Simulation summary

r2SCAN gives an ordered alloy with Be on 1 of 16 Si sites in elemental silicon [Fd-3m] (neutral Si15Be cell of symmetry F-43m, in tension along [111], other stresses relaxed) (remark: not checked against measurements; earlier instabilities weren't tested) an ideal tensile strength (first peak of the true stress) of 21.9 GPa, an engineering tensile strain at the peak stress of 20 % and a change in the ideal tensile strength from the pure host's of 2.3 %.

ωB97M-V//ωB97X-D3(BJ) gives the reactant complex of the gas-phase insertion SiH3N(CH3)2 + SiH2 → CH3N(CH3)SiH2SiH3 (singlet) (remark: not checked against measurements) an enthalpy at 298 K relative to the separated reactants of -124.1 kJ/mol.

r2SCAN + Boltzmann transport with electron-phonon scattering predicts that B2 InPd (remark: this method missed its lab check) has a phonon-limited resistivity at 295 K of 10.2 μΩ cm and an electron mean free path at 295 K, as ρλ over the phonon-limited resistivity of 8.86 nm.

r2SCAN+rVV10 predicts that SiH4 on 4H-polytype SiC(0001) whose top Si atoms each carry one OH (coverage 1.02 per nm², intact) (remark: an idealized termination) has a net Bader charge on the adsorbate of 0.01 e and a vacuum level shift on adsorption of 0.03 eV.

harmonic free energies on RPBE//rev-vdW-DF2 gives an adlayer of NH3 on Ru/Si-terminated CsCl-type RuSi(110) (0.97 nm² cell) (remark: not checked against measurements; rough, and ignores reactions) an equilibrium coverage (200 °C, under 10 Pa of NH3) of 0.0 per nm², an equilibrium coverage (300 °C, under 10 Pa of NH3) of 0.0 per nm² and an equilibrium coverage (400 °C, under 10 Pa of NH3) of 0.0 per nm².

PBE0-D3(BJ)//ωB97X-D3(BJ) gives the OH⁺ + I + 2e⁻ channel in electron ionization of gaseous HOI (remark: not checked against measurements) a thermochemical threshold energy at 0 K of 14.90 eV.

r2SCAN+rVV10 gives a C atom (bonded to H and 2 C) of intact adsorbed hexafluoroacetylacetone (enol) on a-InGaZnO4 (6.9 OH/nm²) (coverage 0.86 per nm²) (remark: one small patch, and a learned potential made the glass; the surface is metastable, as it has a lower form; at best metastable, as a reacted form is lower; a bond of the surface opens) a bond length C-H of 1.08 Å, a shortest bond length C-C of 1.33 Å, a longest bond length C-C of 1.50 Å and a height above the adsorbate-free surface's top heavy atom of 1.4 Å.

rev-vdW-DF2 predicts that the reaction MoCl4* + Si* → MoCl3* + SiCl* on Mo(111) (remark: this method puts whole depositions too far uphill) has a reaction energy (each species adsorbed separately) of -0.81 eV.

rev-vdW-DF2 with HSE06 band edges gives interstitial Al in tetragonal BaTiO3 [P4mm] (with the pure elements as reservoirs) (remark: the perfect host is probably unstable at 0 K; a lower state may be missing; not checked against measurements) a formation energy with Fermi level in mid gap of -1.63 eV and a most stable charge with Fermi level in mid gap of 3 e.

HSE06-D3(BJ)//r2SCAN+rVV10 predicts that the etch reaction HfF4(s) + HCl(g) → HfF3Cl(g) + HF(g) of bulk HfF4 [C2/c] (remark: only r2SCAN+rVV10 has a lab check's verdict) has an overall reaction energy per atom removed of 2.50 eV.

transition-state theory on r2SCAN-D4//PBE0-D3(BJ) predicts that the gas-phase reaction GeH3(iBu) → GeH2 + isobutane (remark: not checked against measurements) has a log10 of the high-pressure rate constant in s⁻¹ (200 °C) of -11.7, a log10 of the high-pressure rate constant in s⁻¹ (300 °C) of -7.3 and a log10 of the high-pressure rate constant in s⁻¹ (400 °C) of -4.2.

PBEsol predicts that Mo_6/O-TiN(111) (full O layer on the next N sites) (unreacted with the surface) (remark: the same calculation in r2SCAN+rVV10 missed its lab check; an idealized termination) has an energy of the heaped or upright form less the flat-lying form of -0.54 eV.